DFT results

SnPdSc (space group P-62c); r2SCAN meta-GGA; states at the Fermi level per eV per atom of its element (Sc 3d) 0.46; states at the Fermi level per eV per atom of its element (Pd 4d) 0.11; states at the Fermi level per eV per atom of its element (Sn 5s) 0.041; states at the Fermi level per eV per atom of its element (Sn 5p) 0.21